Sr₂LaInTe₄ (strontium lanthanum indium telluride) (P2/m), Te-site Sb (Sb_{Te}) (next to 2 In, 1 La and 3 Sr), substitution level 1/16; r2SCAN; lattice constant a 8.037 angstrom; unit-cell edge length b 4.689 angstrom; cell parameter along the c axis 8.279 angstrom; mean dopant-site bond length (CN = 6) 3.231 angstrom; volume change per atom -0.899 %
BaGaTaO₅ (barium gallium tantalum oxide) (C2/c), O-site F (F_{O}) (site 1 of 3), substitution level 1/20; r2SCAN; lattice constant a 7.085 angstrom; unit-cell edge length b 9.484 angstrom; cell parameter along the c axis 7.660 angstrom; mean dopant-site bond length (CN = 2) 2.136 angstrom; volume change per atom 1.503 %
MoP₂ (molybdenum diphosphide) (Cmc2₁), Mo-site Gd (Gd_{Mo}), substitution level 1/12; PBEsol; lattice constant a 3.172 angstrom; unit-cell edge length b 11.24 angstrom; cell parameter along the c axis 4.979 angstrom; mean dopant-site bond length (CN = 7) 2.642 angstrom; volume change per atom 2.966 %
AuInBi (P3m1), Ga substituting for In (site 1 of 3), 1 in 12; r2SCAN; lattice constant a 4.645 angstrom; cell parameter along the c axis 12.65 angstrom; mean dopant-site bond length (CN = 10) 3.175 angstrom; volume change per atom -0.505 %